Simulation summary

Pd5HfSb [P4/mmm] was studied in r2SCAN meta-GGA, where its calculated electronic band gap equals 0.00 eV. InRu2Y5 [I4/mcm] was studied in r2SCAN meta-GGA, where its local magnetic moment on Ru equals -0.04 μB.